Simulation summary

With GGA-PBEsol, we obtain for Fe3PtPd2 (P4/mmm) a net magnetization of 1.65 μ_B/atom.